At the HSE06 level, a (0 0 1) slab of orthorhombic CsO4I (21.6 Å thin film) shows a calculated minimum direct energy gap of 4.824 eV.

At the DD-RSH-CAM level, InAl3PAs3 [Pm] shows a calculated largest energy gap near the Fermi level of 2.152 eV and a calculated E_LUMO − E_HOMO of 2.152 eV.

At the HSEsol level, a (1 1 0) slab of monoclinic Mg2 Nb2 O7 [C2/m] (5.2 Å thin film) shows an E_vac − E_VBM of 8.36 eV.

At the HSE06 level, a Sb-on-Se substitution (Sb_Se) (next to 1 Cu and 1 Nb) in monoclinic Cu2 K1 Nb1 Se4 [Pm] (1 out of 16) shows a calculated largest energy gap near the Fermi level of 0.986 eV, a calculated E_LUMO − E_HOMO of 0.986 eV, a total magnetic moment per cell of 1 Bohr magnetons and a highest spin moment of any atom of 0.286 Bohr magnetons.

According to MACE-MPA-0 (machine-learned potential), monoclinic B3 C1 V6 [C2/m] has a V/N of 10.2 Å³/atom.

According to LDA, a Ta-on-Nb substitution (Ta_Nb) (site 2 of 2) in trigonal Mo2 Nb2 S3 Se5 [P3m1] (1 out of 6) (remark: doubtful: it includes the strain energy of another functional's geometry) has a substitution energy E_sub of 0.10 eV.

According to PBEsol, the (010) surface of La3In2Ga2 [C2/m] (8.3 Å film) has a WF of 3.20 eV.

At the BEEF-vdW level, a (1 0 0) slab of orthorhombic Cu2 Zn3 [Fdd2] (4.3 Å thin film) shows a calculated band gap of 0.00 eV.

According to rev-vdW-DF2, a neutral Sr vacancy in SrMg6Ga2 [P4/mmm] (36-atom cell) has an electronic density of states near the Fermi level (within about 0.4 eV) of 0.432 states/eV per atom.

At the SevenNet-0 (machine-learned potential) level, an In-on-Ti substitution (In_Ti) in h-TiAl2 (1 out of 12) shows a substitution energy E_sub of 1.79 eV.

At the HSE06 level, the (11-20) surface of Ti2NAs [R3m] (9.4 Å film) shows a WF of 4.23 eV.

According to HSE06, tetragonal B2 Co2 Tb1 [I4/mmm] (remark: not the ground state) has an electronic density of states near the Fermi level (within about 0.2 eV) of 0.225 states/eV per atom, a spin polarization P close to the Fermi level of 6.50 % and a highest spin moment of any atom of 6.043 Bohr magnetons.